DFT results

Crystal, System, Theory, Remark, Result
gaseous CoCl(CO)3, name: tricarbonylchlorocobalt, binary-encounter-Bethe (BEB) theory on Hartree-Fock orbitals with an ωB97M-V threshold, not checked against measurements; Hartree-Fock's electronic state may differ from DFT's; a ground state's spin is unsure, 70 eV total electron ionisation (EI) cross-section 12.4 Å²; 100 eV total electron ionisation (EI) cross-section 12.8 Å²; 200 eV total electron ionisation (EI) cross-section 11.2 Å²; 500 eV total electron ionisation (EI) cross-section 7.14 Å²; 1000 eV total electron ionisation (EI) cross-section 4.50 Å²
clean NiAl(110) surface, "C atom (in C4F4; bonded to 2 F and C) of reacted hexafluorobutadiene (split into 2 × F (on Al) and C4F4 (on Al and Ni)), adsorbed at a surface density of 1.08 × 10¹⁴ per cm²", PBEsol ΔSCF on r2SCAN+rVV10 geometries, not checked against measurements; other products may be lower, binding-energy shift ΔEB of the C 1s level from that of C bound to 2 F and one C in gaseous C4F6 after addition of the adsorbate-free surface's work function φ -3.19 eV
amorphous Al2O3 with 7.2 OH per nm², "CF3COOH adsorbed, 1.11 nm² cell", transition-state theory on r2SCAN+rVV10, not checked against measurements; one patch of a glass that a learned potential made; the slab has a lower form, Arrhenius activation energy for molecular desorption (250 °C) 1.38 eV; log10 of the pre-exponential factor for molecular desorption in s⁻¹ at 250 °C 18.3; log10(k_des/s⁻¹) for molecular desorption at 150 °C 1.9; log10(k_des/s⁻¹) for molecular desorption at 250 °C 5.0; log10(k_des/s⁻¹) for molecular desorption at 350 °C 7.1; log10(k_des/s⁻¹) for molecular desorption at 450 °C 8.6
one added water molecule (whole or as two hydroxyls) in amorphous In-Ga-Zn oxide (In:Ga:Zn = 1:1:2), "at a site beside a void where it rests at charge 0 as two hydroxyls, with O bonded to Ga at 1.89 Å, Zn at 2.05 Å, and O bonded to Ga at 1.91 Å, In at 2.11 Å", HSE06 (relaxed in HSE06), "a learned potential made the glass; not checked against measurements, and a related check on crystals missed; one site in one model; includes a lasting rearrangement of the glass", energy of two hydroxyls relative to the intact molecule -0.25 eV
a-HfO2, "reaction Hf-O + NH3 → Hf-NH2 + H-O of one molecule with one Hf-O bond, representative scissile bond of 2.25 Å, attacked Hf center 6-fold coordinated by O, departing O 3-fold by Hf, angled 106° and 140° from that bond", transition-state theory on r2SCAN+rVV10, "not checked against measurements; a learned potential made the glass; other bonds change too; may be several orders of magnitude too high; the search is unsure in glasses with a metal; includes the molecule's move from another atom, where it may react more easily; the attacked bond doesn't fully break; no tunnelling or back reaction", decadic logarithm of the rate coefficient in s⁻¹ for a molecule in the site neighbouring the bond at 25 °C -15.1
fifth transition state in the aqueous cleavage of the Si-N bond of Si(NH2)2(OH)-NHSiH3 (a cluster model of silicon nitride) by water (helped by acetic acid), "3 further explicit waters, etchant at 1 mol/L, associative path; at this point: H transfer", ωB97M-V/SMD//B3LYP-D4, -, bond order (Wiberg) of the Si–N linkage to the departing fragment 0.65; q_IAO(central Si) 1.75 e; IAO charge q(N) of the leaving atom -1.19 e
"t-phase (P42/nmc) HfO2 with 12.5% Ce substitution on the cation sublattice in a clustered, adjacent-site configuration", "relaxed lattice, Hf28Ce4O64 simulation cell", r2SCAN+rVV10, "the tetragonal cell is distorted, and is tetragonal only on average", shortest lattice parameter of the pseudocubic cell 5.103 Å; intermediate edge length of the pseudocubic cell 5.103 Å; long-axis lattice parameter of the pseudocubic cell 5.236 Å
unsupported 12-cation-layer (001) slab cleaved from ferroelectric o-Hf0.5Zr0.5O2 (Pca21), "polarized along c, alternating planes of hafnium and zirconium, F⁻ attached to the positive face and fluorine substituted for oxygen on the negative face, 1 of each per 26 Å²", r2SCAN+rVV10, not checked against measurements, mean cation–F bond length for 2-coordinate F on the negatively polarized surface 2.14 Å; ⟨q_Bader⟩ of F bound to 2 cations at the P− face -0.77 e; mean cation–O bond length for 2-coordinate O on the negatively polarized surface 1.98 Å; ⟨q_Bader⟩ of O bound to 2 cations at the P− face -1.20 e; mean cation–O bond length for 3-coordinate O on the negatively polarized surface 2.17 Å; ⟨q_Bader⟩ of O bound to 3 cations at the P− face -1.35 e
gas-phase dissociation BMeCl → BCl + CH3, -, B2GP-PLYP-D3(BJ)//ωB97X-D3(BJ), not checked against measurements, BDE at 0 K 2.82 eV
clean RuAl(110) surface, "surface Ru atom (bonded to 6 Al and 4 Ru, and to C of the adsorbate; 0.1 Å above the adsorbate-free surface's top heavy atom; one of 2 alike) beside reacted Mo(CO)6 (split into C5MoO5 (on Al and Ru) and CO (on Al and Ru)), adsorbed at a surface density of 1.00 × 10¹⁴ per cm²", r2SCAN ΔSCF on r2SCAN+rVV10 geometries, "its lab check passed, but had no case like this; other products may be lower", "Ru 3d5/2 core-level shift with respect to the substrate line 0.04 eV; Ru 3d5/2 core-level shift excluding final-state screening, relative to the same line of the substrate 0.04 eV; Ru 3d5/2 final-state shift vs. the substrate line 0.00 eV"
low-density amorphous InGaZnO4 (5.53 g/cm³), "Ga atom (bonded to 4 O at 1.79 to 1.93 Å), sample 5, generated by quenching, no defect introduced", LAK on r2SCAN geometries, such values missed their lab check; a learned potential made the glass, ⁷¹Ga quadrupolar coupling constant C_Q 25.8 MHz
amorphous SiO2 with a surface Si-CH3 density of 4.1 nm⁻², "Cl atom (in BCl2; bonded to B; one of 2 alike) of reacted BCl3 (split into CH3BCl2 (with CH3 from the slab, with no bond to the surface) and Cl (on Si)), adsorbed at a surface density of 0.69 × 10¹⁴ per cm²", r2SCAN+rVV10, "one small patch, and a learned potential made the glass; other products may be lower", d(Cl–B) 1.75 Å; height h above the top non-H atom of the adsorbate-free slab 2.3 Å